First-principles data

1. Eu2CoAl4Si2 in #139: r2SCAN net magnetic moment 0.00 μB per atom
2. Pt7Cd in #225: r2SCAN net magnetic moment 0.00 μB per atom
3. Sr2Ir3O8 in C2/m: r2SCAN net magnetic moment 0.00 μB per atom
4. MgZrMo3O12 in #33: HSE06 net magnetic moment 0.00 μB per atom
5. Sr3LaV3O10 in P4/mmm: r2SCAN (remark: the magnetic order is undecided) net magnetic moment 0.01 μB per atom
6. TaMo5 in #65: r2SCAN net magnetic moment 0.00 μB per atom
7. In4GeAs2Te in I-42m: r2SCAN+rVV10 net magnetic moment 0.00 μB per atom
8. ordered Sr0.25Ca0.75O in #139: HSE06 net magnetic moment 0.00 μB per atom
9. ZnAu2SiO4 in Pc: r2SCAN net magnetic moment 0.00 μB per atom
10. Ruddlesden–Popper NaNdTiO4 in #129: HSE06 (remark: 4f moments left out) net magnetic moment 0.00 μB per atom
11. Hf4CO in #14: r2SCAN net magnetic moment 0.00 μB per atom
12. CoNiB in #69: r2SCAN net magnetic moment 0.00 μB per atom
13. YSb7(PO4)8 in Cm: rev-vdW-DF2 net magnetic moment 0.00 μB per atom
14. Mg2VN3 in #36: r2SCAN+rVV10 net magnetic moment 0.00 μB per atom
15. CaBi2Te4 in R-3m: HSE06+D3 net magnetic moment 0.00 μB per atom
16. Fe5Zn3 in #166: r2SCAN net magnetic moment 1.60 μB per atom
17. BaAu2 in #191: r2SCAN+rVV10 net magnetic moment 0.00 μB per atom
18. Y3Te2Se in #12: r2SCAN+rVV10 net magnetic moment 0.00 μB per atom
19. Sr2ZnAl in #160: rev-vdW-DF2 net magnetic moment 0.00 μB per atom
20. YZrN2 in #166: PBEsol net magnetic moment 0.00 μB per atom
21. Ag7Cd in Fm-3m: r2SCAN net magnetic moment 0.00 μB per atom
22. ErCu2Ge2 in #139: r2SCAN (remark: 4f moments left out) net magnetic moment 0.00 μB per atom
23. La11Ga20SbO48 in #22: HSE06 net magnetic moment 0.00 μB per atom
24. NaZr3N4 in R-3m: r2SCAN net magnetic moment 0.00 μB per atom